First-principles data

NiRh (100) in I4_1/amd, 9.0 Å thick layer by HSE06 (remark: doubtful: the cells may be in different spin or electronic states, so their differences needn't come from the stated change) -> vacuum work function 5.06 eV